Computed values

| formula | space group | functional | result |
|---|---|---|---|
| Mg8ZnN6 | P63/mcm | HSE | volume per atom 12.4 A^3/atom |
| CsNO3 | No. 59 | phonons at Γ and the response to a field (r2SCAN+rVV10) | relative permittivity εr (static, AMSET input) 5.2; effective polar-optical-phonon (POP) energy 22 meV |
| SnPN3 | P21 | r²SCAN | net spin moment 0.00 Bohr magnetons per atom |
| TiSn2O6 | P42/mnm | HSE | calculated energy band gap 3.58 eV |